When cubic thallium hexafluorosilicate (Fm-3m) is calculated with DFT-r2SCAN, the F_vib(50 K) is 52 meV atom⁻¹, the F_vib(100 K) is 46 meV atom⁻¹, the F_vib(200 K) is 26 meV atom⁻¹, the F_vib(298 K) is -3 meV atom⁻¹, the F_vib(600 K) is -130 meV atom⁻¹ and the F_vib(1000 K) is -354 meV atom⁻¹.
When monoclinic yttrium carbide (Y4C7) (P2_1/c) is calculated with DFT-r2SCAN, the F_vib(50 K) is 84 meV atom⁻¹, the F_vib(100 K) is 82 meV atom⁻¹, the F_vib(200 K) is 73 meV atom⁻¹, the F_vib(298 K) is 57 meV atom⁻¹, the F_vib(600 K) is -26 meV atom⁻¹ and the F_vib(1000 K) is -189 meV atom⁻¹.